{"formula": "single N2 molecule in an interstitial position in amorphous InGaZnO4", "case": "void-adjacent site where it sits as molecular N2 in charge state 0, neither N bonded to a metal, EF at the CBM, relative to N2 gas", "xc": "HISS", "remark": "a learned potential made the glass; not checked against measurements; without dispersion; one site in one model", "formation energy in charge state 0 [eV]": 1.38}
{"formula": "Ru (0001), bare", "case": "reaction C5H9O2* → C4H9* + CO2 at a full inhibitor layer of pivalic acid (bound by tBuCOOH → C5H9O2* + ½ H2; 3.8 per nm²), 1.57 nm² surface unit cell", "xc": "transition-state theory on r²SCAN+rVV10", "remark": "this method missed its lab check on layers' densities and losses; a higher saddle may lie on the way; other bonds change too; with estimated vibrations", "forward Arrhenius activation energy at 250 °C [eV]": 1.44, "forward log10 A (A in s⁻¹, 250 °C)": 13.2, "log10 of the forward rate coefficient in s⁻¹ at 250 °C": -0.6, "log10(k_−1/s⁻¹) for the reverse step at 250 °C": 8.6}
{"formula": "SiO2(101) surface in the α-cristobalite phase with a silanol number of 4.9 OH/nm² (single silanols)", "case": "etch step (*O)3Si(CF3) + HF(g) + H2O(g) → (*O)2SiF(CF3) + *OH + H2O(g) (HF breaking the Si-O back bond, with H2O as the proton's relay), 1.63 nm² supercell", "xc": "HSE06-D3(BJ)//r²SCAN+rVV10 with a ωB97M-V cluster correction", "remark": "not checked against measurements; a better way to the gas may need less; the product is barely a minimum", "desorption energy of the gas-phase product [eV]": 0.65}
{"formula": "amorphous HfO2 with 6.7 OH per nm²", "case": "reaction O-H* + Hf(NEtMe)4 → O-Hf(NEtMe)3* + HNEtMe (Hf(NEtMe)4 = tetrakis(ethylmethylamido)hafnium) at a full inhibitor layer of butanethiol (bound by BuSH + OH* → C4H9S* + H2O; 3.3 per nm²), 1.19 nm² cell", "xc": "ωB97M-V//r²SCAN+rVV10", "remark": "not checked against measurements; a surface atom is drawn up, over an unknown barrier; one patch of a glass that a learned potential made; the separated products may be too high", "reaction energy between isolated reactants and isolated products [eV]": -0.41}
{"formula": "Si(100)-(2×1), with one Cl on each dimer atom", "case": "etch step (*Ge)SiCl3 + HCl(g) → *GeH + SiCl4(g) (HCl breaking the last Si-Ge back bond; once the site has reacted with 2 Cl2; Ge in place of two of the site's Si neighbours), 1.18 nm² cell", "xc": "r²SCAN+rVV10", "remark": "includes the strain of a crowded layer; other bonds change too", "zero-point correction to the activation barrier (from an intermediate) [eV]": -0.02, "ZPE correction to ETS (referenced to separated reactants) [eV]": 0.00, "ZPE correction to the reaction energy (separated reactants → separated products) [eV]": 0.05}
{"formula": "gas-phase dissociation TaCl2(OEt)⁺ → TaCl(OEt)⁺ + Cl", "xc": "ωB97M-V//ωB97X-D3(BJ)", "remark": "not checked against measurements; a ground state's spin is unsure", "dissociation energy at 0 K [eV]": 5.03}
{"formula": "HCl-adsorbed a-Al2O3 (0.9 HCl/nm², initially bare surface)", "case": "surface unit cell of 1.11 nm²", "xc": "r²SCAN+rVV10", "remark": "a rebuilt layer, which a real surface needn't reach; from a provisional projection; one patch of a glass that a learned potential made", "initial-state average ICOHP of the back bonds to Al left unbroken, for surface O that gains 1 added H neighbours [eV]": -7.38, "mean ICOHP of the intact O–Al back bonds after modification, for surface O bonded to 1 added H [eV]": -5.24}
{"formula": "reaction MoCp2Cl2* + Si* → MoCp2Cl* + SiCl* on Mo(110)", "xc": "rev-vdW-DF2", "remark": "this method puts whole depositions too far uphill", "reaction energy at infinite separation of the adsorbed species [eV]": -2.43}